* diamond (C), O-O pair (O_C–O_C), charge -1, spin 1/2, about Cs symmetry, nucleus: C with 4 C at 1.53 to 1.55 Å, 2.33 Å from the atom with the most spin, mean of 2 alike: HSE smallest-magnitude principal value of the ¹³C hyperfine tensor 39.1 MHz, intermediate-magnitude principal value of the ¹³C hyperfine tensor 39.4 MHz, principal ¹³C hyperfine coupling constant of largest magnitude 51.4 MHz, core polarisation term of the ¹³C isotropic HFCC -3.21 MHz
* CH3OH* decomposition to CH3O* and H* on the (321) face of molybdenum carrying 1.8 acetylacetonate groups per square nanometer, 1.67 nm² cell, acac: acetylacetonate: r²SCAN+rVV10//rev-vdW-DF2 (remark: the same calculation in rev-vdW-DF2 missed its lab check on clean surfaces' barriers; the layer has a lower arrangement that the search missed; any barrier to entering the layer is left out) saddle-point energy with respect to the gaseous reactant -0.93 eV
* GaMe3 adsorbed on α-quartz SiO2(10-10) with 7.6 vicinal silanols per nm², coverage 0.76 per nm², intact: r²SCAN+rVV10 surface deformation energy 0.24 eV, energy cost of distorting the adsorbate from its free geometry to its adsorbed geometry 0.11 eV, interaction energy between the distorted adsorbate and distorted surface -1.12 eV, non-local van der Waals contribution to the adsorption energy -0.31 eV
* the reaction SiCl3OH* → SiCl2OH* + Cl* on Si-terminated Mo3Si(110) precovered with 11.8 O per nm², 1.35 nm² cell: RPBE//rev-vdW-DF2 (remark: the layer has a lower arrangement that the search missed; the surface itself rearranges; the clean surface's value is doubtful) transition-state energy relative to that on the clean surface, both referenced to the gas phase 0.82 eV
* Al2O3 on (0001) Al0.25Ga0.75N, Al atom (bonded to 3 N at 1.85 to 1.88 Å; 2.0 Å from the defect's centre; 3.4 Å into the Al0.25Ga0.75N from the interface at the Ga face (0001) of Al0.25Ga0.75N) at an N vacancy (charge +1; 4.0 Å into the Al0.25Ga0.75N from the interface at the Ga face (0001) of Al0.25Ga0.75N) in a stack: HSE (remark: one small model of the interface; the glass has partly ordered) q_IAO(Al) in the ground state 0.95 e
* CoSi2 (space group Fm-3m, #225), interstitial P diffusion, at rest P takes a site of Co and pushes that atom out, at the highest saddle for diffusion in three dimensions, P next to 3 Si and 3 Co, host Si displaced off the lattice sites: r²SCAN P Bader charge -1.33 e, phosphorus atomic volume V from Bader partitioning 15.7 Å3
* N_O near the Al2SiO5/GaN(0001) interface, 0.8 Å into the amorphous Al2SiO5 from interface 1, the Ga face, (0001), of GaN against Al2SiO5, at a site bonded to 2 Al + 1 Ga, Fermi level at the VBM of GaN, against N2 molecules and O2 molecules: r²SCAN (remark: one site in one model; not converged with the cell's size; not checked against measurements) formation energy, charge state +2 3.67 eV, formation energy, charge state +1 4.77 eV
* gaseous FeCl2(CO), name: carbonyldichloroiron: binary-encounter-Bethe (BEB) theory on Hartree-Fock orbitals with an ωB97M-V threshold (remark: not checked against measurements) rate coefficient for ionization by electron impact (Maxwell–Boltzmann distribution, k_BT_e = 2 eV) 1.8e-16 m³/s, rate coefficient for ionization by electron impact (Maxwell–Boltzmann distribution, k_BT_e = 3 eV) 1.8e-15 m³/s, rate coefficient for ionization by electron impact (Maxwell–Boltzmann distribution, k_BT_e = 5 eV) 1.3e-14 m³/s
* step Ir(CH2CHCH2)3* + O* → Ir(CH2CHCH2)2(CH2CCH2)* + OH* on Ir(111) with a preadsorbed O coverage of 7.4 nm⁻², 1.61 nm² cell: r²SCAN+rVV10//rev-vdW-DF2 (remark: the same calculation in rev-vdW-DF2 missed its lab check on clean surfaces' barriers; the barrier may be too low, as DFT didn't follow the whole path) ΔE‡ from the separately adsorbed reactants 0.45 eV
* ScF3(100) at its fivefold site, ligand transfer F* + HBr → Br* + HF, which hands Br to a top Sc atom (originally bonded to 5 F), 1.62 nm² cell: RPBE//r²SCAN+rVV10 (remark: r2SCAN+rVV10 missed its lab check on barriers; a higher saddle may lie on the way; a lower path may exist; the saddle covers only a later part of the step; the saddle may be that of another motion) activation barrier relative to the initial state 0.70 eV, TS energy relative to separated reactants 0.38 eV
* bare TiN(100), Si atom (bonded to 3 H and Cl, and to N of the surface) of intact adsorbed SiH3Cl, coverage 0.86 per nm²: PBEsol ΔSCF on r²SCAN+rVV10 geometries (remark: not checked against measurements; at best metastable, as a reacted form is lower) ΔBE(Si 2p3/2) vs. Si bonded to 3 H and Cl in SiH3Cl(g) (adsorbate-free surface work function added) -3.24 eV
* NTa2 (space group P-31m, #162), bound Ar–vacancy pair, with the vacancy on the Ta site,, Ar next to 4 N and 5 Ta: r²SCAN smallest ħω of the three localized Ar modes in a rigid host lattice 28 meV, second-lowest of the three local vibrational mode energies of Ar (host atoms fixed) 28 meV, highest vibrational mode energy ħω of Ar (host atoms fixed) 36 meV
* single platinum atom on the (111) face of rhodium, unreacted with the surface: RPBE (remark: the same calculation in r2SCAN+rVV10 missed its lab check) energy required to remove the adatom from the surface to vacuum as a free atom 4.05 eV
* a single Cu adatom on Al(111) with Mn in a quarter of its top layer: transition-state theory on RPBE with PBEsol's prefactor (remark: not checked against measurements; the adatom is metastable, as it's lower once it enters or rearranges the surface; the adatom is partly embedded, or the surface buckles under it; the added element's arrangement is assumed) hop frequency per pathway in the easiest direction at 25 °C 630000 s⁻¹, hop frequency per pathway in the easiest direction at 100 °C 1.6e+07 s⁻¹, hop frequency per pathway in the easiest direction at 250 °C 6e+08 s⁻¹, hop frequency per pathway in the easiest direction at 400 °C 4.6e+09 s⁻¹
* alpha-Al2O3 (space group R-3c), C on Al's site next to Ga on Al's site, charge 0, spin 1/2, about C1 symmetry, nucleus: O with 1 C at 1.38 Å, 2 Al at 1.95 to 2.15 Å and 1 Ga at 2.23 Å, 1.38 Å from the atom with the most spin: r²SCAN on HSE06 geometries (remark: this charge is never the stable one) oxygen-17 quadrupole coupling constant (QCC) -9.07 MHz, ∫(ρ↑ − ρ↓) dV over the atom's Voronoi cell 0.064 electrons
* an N vacancy with added 2 F near the interface of Al2O3 on GaN(0001), 0.9 Å into the GaN from interface 2, the N face, (000-1), of GaN against Al2O3: r²SCAN (remark: one site in one model; includes a wider rearrangement of the stack; its depth differs with its charge; not checked against measurements) Eb relative to 2 free F atoms (positive if bound), at fixed charge q = +1 9.42 eV, Eb relative to 2 isolated F atoms (Eb > 0 if bound), EF at midgap of GaN 9.42 eV, binding energy relative to 2 atomic F (positive if bound), EF = E_VBM + Eg of GaN 9.42 eV